DFT results

At the RPBE on r2SCAN geometries level, an excess W atom in non-crystalline W36Si14N50 (relaxed from the largest voids, site-averaged) (remark: the same calculation in r2SCAN missed its lab check; a learned potential made the glass; an estimate, as the glass settled further at some sites; other atoms move most in some hops; single hops understate the barrier to diffusion) shows a solution energy at the transition state of the lowest-barrier hop (bulk W reference) of 2.52 eV.

According to RPBE on r2SCAN geometries, an extra Pd atom in amorphous Ru70Ta30 (relaxed from the largest voids, mean over sites) (remark: not checked against measurements; a learned potential made the glass; some hops end in hardly any well) has a solution energy at the transition state of the lowest-barrier hop (bulk Pd reference) of 1.89 eV.

According to PBEsol on r2SCAN geometries, an excess V atom in non-crystalline Ru50Ti50 (relaxed from the largest voids, site-averaged) (remark: not checked against measurements; a learned potential made the glass; other atoms move most in some hops) has a solution energy at the transition state of the lowest-barrier hop (bulk V reference) of 1.26 eV.

According to DFT-r2SCAN, an excess Zn atom in non-crystalline Ru46W28N26 (relaxed from the largest voids, site-averaged) (remark: this method missed its lab check; a learned potential made the glass; the glass settled further at some sites; an estimate, as the glass settled further at some sites; single hops understate the barrier to diffusion) has a solution energy at the transition state of the lowest-barrier hop (bulk Zn reference) of 1.44 eV.